Computed values

Task: estimate the r2SCAN with a full core hole result for an O atom (neighbours Ga at 1.97 Å (which has 4 O), Ga at 1.99 Å (4 O), Ga at 2.02 Å (4 O), Zn at 2.20 Å (5 O); 2.43 Å from the defect) at an O vacancy (charge +2; the missing O was bonded to 1 Ga and 2 Zn; nearest metals Zn at 1.9 Å, Ga at 2.1 Å, Zn at 2.6 Å, Zn at 2.8 Å and Zn at 3.3 Å) in glassy InGaZnO4 (1 eV broadening, energy scale calibrated to ZnO's measured peak) (remark: not checked against measurements; a learned potential made the glass).
Answer: absolute height of the 1st of 3 peaks in the oxygen K-edge absorption spectrum 1.56 Mb, maximum cross-section σ_max of O K-edge absorption peak 2 of 3 0.69 Mb and O K-edge XANES peak cross-section (peak 3 of 3) 0.47 Mb